{"compound": "one Ag-for-Al substitution 2.9 Å deep in NiAl(100) with Al termination", "method": "rev-vdW-DF2", "z(Ag) − z(top atoms of clean surface) [Å]": -2.78, "off-site relaxation distance of silver [Å]": 0.08, "nearest Ag–Ni separation [Å]": 2.64, "nearest Ag–Al separation [Å]": 2.70, "Bader charge on Ag [e]": -0.51, "max. host atom displacement [Å]": 0.24}
{"compound": "Ag in place of one Mo atom 3.0 Å below the Mo(100) surface", "method": "rev-vdW-DF2", "z(Ag) − z(top atoms of clean surface) [Å]": -3.05, "off-site relaxation distance of silver [Å]": 0.03, "nearest Ag–Mo separation [Å]": 2.75, "Bader charge on Ag [e]": -0.55, "max. host atom displacement [Å]": 0.18}